We ran transition-state theory on rev-vdW-DF2//r2SCAN+rVV10 on the reaction OH* + BuPO3H2 → O2P(OH)Bu* + H2O (BuPO3H2 = butylphosphonic acid) on a-TiO2 with an OH site density of 4.1 sites/nm² (1.46 nm² cell, gas at 10 Pa) (remark: this method missed its lab check on sticking probabilities; an upper limit; no saddle was found; one patch of a glass that a learned potential made; the path is probably at a poor site; with estimated vibrations) and found that its log10 of the reaction probability per impingement at T = 250 °C is 0.0.
We ran r2SCAN on HSE06 geometries on Al on Si's site next to Al on Si's site in diamond cubic Si (space group Fd-3m) (charge -1, spin 1/2, about D3d symmetry, nucleus: Si with 4 Si at 2.35 to 2.36 Å, 5.86 Å from the atom with the most spin, mean of 6 alike) (remark: the isotropic part lacks core polarization) and found that its ²⁹Si isotropic hf coupling (Axx + Ayy + Azz)/3 is -8.38 MHz and its axial component b of the ²⁹Si hyperfine tensor (A∥ = a + 2b) is -1.50 MHz.
When fcc Cu Σ9 (221)[1-10] symmetrical tilt grain boundary with P impurity (substituting for Cu 2.2 Å from the boundary plane, one solute atom per 0.77 nm²) is calculated with r2SCAN (remark: this method missed its lab check), the energy change on moving the solute from a substitutional site in bulk Cu to the segregation site is -0.24 eV.
We ran r2SCAN on monoclinic (P21/c) ZrO2 with Y on 6.25% of the cation sites and compensating vacancies on 1.56% of the O sites (clamped to the polar phase's (111) plane at +1% biaxial strain, in its own lowest orientation, one quasi-random Zr30Y2O63 cell) (remark: not checked against measurements) and found that its average clamped static dielectric constant is 21.1, its static permittivity normal to the film at fixed strain, with its long axis at about 55° to the film's normal, its twofold axis at about 55° to the film's normal and the normal within its obtuse angle is 22.2, its average high-frequency dielectric constant ε∞ is 4.93, its smallest principal component of the clamped static dielectric tensor is 18.7, its median principal value of the static relative permittivity tensor, constant strain is 21.8 and its largest principal low-frequency dielectric constant, clamped (fixed strain) is 22.8.